| Crystal | Symmetry | System | Method | Remark | Result |
|---|---|---|---|---|---|
| Cd2Zn5S6Se | R3m | neutral Se-on-Zn antisite (site 1 of 5), 42-atom cell, μi = μi(pure element) | r2SCAN | - | defect formation enthalpy ΔHf 3.8 eV |
| SnZrPtSTe4Se | Cm | - | AM05 | doubtful: it includes the strain energy of another functional's geometry | ΔH_mix relative to SnPt2STe4Se (Cm) and SnZr2STe4Se (Cm) 8.101 meV atom⁻¹ |
| Ti2PtAl3 | P63/mmc | - | MACE-MPA-0 (machine-learned potential) | without LO-TO splitting | highest phonon wavenumber at q = 0 (without LO–TO splitting) 434 cm^-1 |
| Fe-Ni compound FeNi5 | Cmmm | (010) surface plane, film thickness 20.8 Å | PBEsol | - | D(E) averaged from about 0.2 eV below to about 0.2 eV above EF 0.978 states/eV per atom; spin polarisation in the vicinity of the Fermi level -67.11 %; largest single-site spin moment (m_max) 2.803 μB |
| BiGaTeO6 | P312 | (11-20) surface, 7.8 Å film | PBEsol | - | electron affinity 5.2 eV |
| bismuth selenide (Bi3Se4) | R-3m | S replacing Se (6-fold site), substitution level 1/16 | r2SCAN+D3(BJ) | - | length of lattice vector a 4.309 Å; unit-cell parameter c 37.81 Å; mean distance between the dopant and its 6 nearest neighbours 3.019 Å; relative variation of the volume per atom -0.716 % |
| Mn5Si3-type Y5Si3 | - | Pt replacing Si, substitution level 1/12 | HSEsol | - | D(E) averaged from about 0.4 eV below to about 0.4 eV above EF 0.489 states/eV per atom |
| W-Mo-Ru compound WMo2Ru3 | P-6m2 | neutral Mo-on-W antisite, 54-atom cell, μi = μi(pure element) | PET-OMat-S (machine-learned potential) | - | defect formation enthalpy ΔHf -0.1 eV |
| Mg2ZnSSe2 | Cmc2_1 | (100) surface plane, film thickness 18.5 Å | TM | - | calculated smallest valence-to-conduction band gap at the same k-point 2.765 eV |
| Hf-Zr-Rh compound HfZr2Rh3 | Immm | - | LDA | doubtful: it includes the strain energy of another functional's geometry | heat of formation -0.9 eV atom⁻¹ |
| CdHgS2 | Pna21 | - | MS0 | - | calculated largest eigenvalue gap in the neighborhood of the Fermi level 0.678 eV; calculated energy of the lowest unoccupied state relative to the highest occupied state 0.678 eV |
| Ti2GaC MAX phase | - | Ir replacing Ga, substitution level 1/8 | r2SCAN | - | substitutional energy 1.0 eV |
| Fe-Rh-Pt compound Fe4RhPt | F-43m | neutral Fe-on-Rh antisite, periodic cell with 24 atoms | r2SCAN+rVV10 | - | D(E) averaged from about 0.4 eV below to about 0.4 eV above EF 0.645 states/eV per atom; spin polarisation in the vicinity of the Fermi level -56.14 %; total magnetization of the cell 51.44 μB; largest single-site spin moment (m_max) 3.244 μB |
| manganese telluride (Mn2Te3) | P6_3/mcm | (10-11) surface plane, film thickness 4.0 Å | HSE06 | - | largest single-site spin moment (m_max) 4.153 μB |
| Hf4ZrS8Te2 | P3m1 | - | rVV10 | - | D(E) averaged from about 0.4 eV below to about 0.4 eV above EF 0.256 states/eV per atom |
| Ni3GeSe4 | I-42m | - | HSE06 | - | D(E) averaged from about 0.4 eV below to about 0.4 eV above EF 0.564 states/eV per atom |